At the r²SCAN+rVV10 level, the etch step *TiI + *I → TiI2(g) (the Ti is an adatom, and takes I from the terrace) on Ti(0001) at a terrace loading of 3.4 I/nm² (1.19 nm² cell) (remark: r2SCAN+rVV10's magnetism here may be an artefact; the open-shell product is less sure) shows a zero-point correction to the reaction energy (to the separated products) of -0.03 eV.
At the r²SCAN+rVV10 level, the reaction SiH3* + H* → SiH2* + H2(g) (elimination from an adsorbed fragment; the group's H leaves with the other site's H) at two bonded surface atoms (In-H and N-SiH3) on otherwise clean InN(10-10) (1.61 nm² cell) shows a zero-point correction to the reaction energy (to the separated products) of -0.17 eV.
At the r²SCAN+rVV10 level, the etch step *NH + HBr(g) → Br (held as an anion, near the surface but with no covalent bond to it) + *NH-H (HBr splitting its H-Br bond) on AlN(10-10) with all top-layer Al and N atoms singly terminated by OH and H, respectively (0.93 nm² cell) (remark: other bonds change too; the surface is metastable, as it has a lower form) shows a zero-point correction to the reaction energy (from the separated reactants to the product) of 0.12 eV.
At the r²SCAN+rVV10 level, the etch step (*Ge)(*GeH)GeF2 + F2(g) → (*GeH)GeF3 + *GeF (F2 breaking the Ge-Ge back bond; once the site has reacted with 1 HF) on H-terminated Ge(110) (one H per surface Ge atom) (1.36 nm² cell) shows a zero-point correction to the reaction energy (from the separated reactants to the product) of 0.06 eV.
At the r²SCAN+rVV10 level, the reaction AlHMe2 → AlMe2* + H* (dissociative adsorption) on adsorbate-free Pt(111) (1.07 nm² cell) (remark: its electronic state is in doubt; other bonds change too) shows a zero-point correction to the reaction energy (from the separated reactants to the product) of 0.08 eV.
According to r²SCAN+rVV10, the ligand transfer O* + BF3 → O-BF2* + F*, which hands F to a top Zr atom (originally bonded to 6 O) on bare monoclinic ZrO2(-111) (1.33 nm² cell) (remark: the ligand ends on another atom) has a zero-point correction to the reaction energy (from the separated reactants to the product) of 0.03 eV.